{"formula": "Ga2Zr3", "sg": "P4/mbm", "case": "(211) face", "xc": "the study of adsorption in HSE06+D4 (starting from r2SCAN's structures)", "ΔE_ads of H (HSE06-D4) [eV]": -1.41}
{"formula": "inverse spinel SnZn2O4", "sg": "P4122", "case": "(001) face", "xc": "r2SCAN+rVV10", "ionisation potential from a semi-local functional [eV]": 6.50, "electron affinity (semilocal DFT) [eV]": 4.51, "measured": "SnZn2O4 (Fd-3m): ionisation energy 7.94 eV, electron affinity 4.1 eV"}
{"formula": "tetragonal BaO2", "xc": "r2SCAN+rVV10", "theoretical band-gap energy [eV]": 2.7}
{"formula": "NaGe2N3", "sg": "Cmc21", "xc": "a calculation of effective masses (r2SCAN on HSE06's structure, without spin-orbit coupling)", "abs(Ec↑ − Ec↓) [eV]": 0.00, "energy separation to the next conduction band at the CBM [eV]": 1.98, "smallest energy separation to the next band among states near the valence band maximum [eV]": 0.00, "mh* along the lightest direction [m₀]": 1.74, "largest principal effective mass of holes [m₀]": 6.04, "magnitude of the exchange splitting of the valence band edge [eV]": 0.00}
{"formula": "Ti6ZnN4", "sg": "P-3m1", "xc": "DFT (r2SCAN)", "volume per atom [Å³ per atom]": 12}
{"formula": "Li3Pd13", "sg": "Amm2", "case": "(111) surface", "xc": "BEEF-vdW, on RPBE's structures", "H adsorption energy (BEEF-vdW) [eV]": -0.39, "S adsorption energy (BEEF-vdW) [eV]": -1.57, "E_ads(H) − E_ads(S) (BEEF-vdW) [eV]": 1.18}
{"formula": "SnTi9O20", "sg": "C2/m", "xc": "DFT (r2SCAN)", "volume per atom [Å³ per atom]": 11}
{"formula": "ZnCd2Te2Se", "sg": "Imm2", "xc": "DD-r2SCANH with spin-orbit coupling", "theoretical band-gap energy [eV]": 1.5}
{"formula": "Ag2MgSiTe4", "sg": "I-42m", "case": "(102) surface", "xc": "DFT (r2SCAN)", "surface energy [J/m^2]": 0.3}
{"formula": "Ag3GeTe4", "sg": "I-42m", "xc": "r2SCAN+rVV10", "volume per atom [Å³ per atom]": 31}
{"formula": "ZnSmCsTe3", "sg": "Cmcm", "xc": "hybrid DFT (HSE06)", "remark": "4f levels left out", "theoretical band-gap energy [eV]": 2.1}
{"formula": "defect chalcopyrite CdIn2Te4", "sg": "I-4", "xc": "DFT (r2SCAN)", "ΔHf [eV per atom]": -0.5}